Computed values

[r2SCAN+rVV10] near-interface C dangling bond with three Si neighbours in SiO₂ on the polar 4H-SiC surfaces, 0.8 Å into the 4H-SiC from interface 2, the C face, (000-1), of 4H-SiC against SiO2, total charge 0, reaction: C-H + H2O → C-OH + H2 (remark: one path at one site in one model; the reactants have a lower arrangement; not checked against measurements): forward activation energy = 5.98 eV, reaction energy (negative = exothermic) = 2.33 eV
[HSE06] interfacial O vacancy in the SiO₂/Si(001) model 2, 1.4 Å into the Si from interface 1, total charge 0, reaction: Si-Si + NH3 → Si-NH2 + H-Si (remark: one path at one site in one model; the bonds that change differ from those named; may include a change elsewhere in the stack; not checked against measurements): forward activation energy = 1.31 eV, back-reaction barrier, Eb,rev = 0.84 eV, reaction energy (negative = exothermic) = 0.47 eV
[HISS] non-defective In–O linkage near the a-SiO₂/a-InGaZnO₄ heterointerface (model 2), 0.4 Å into the amorphous SiO2 from interface 1, total charge 0, reaction: In-O + H2O → In-OH + H-O (remark: one path at one site in one model; the bonds that change differ from those named; an end point may not be fully relaxed; may include a change elsewhere in the stack; the start differs between HSE06 and r2SCAN; not checked against measurements): forward activation energy = 2.42 eV, reaction energy (negative = exothermic) = 2.15 eV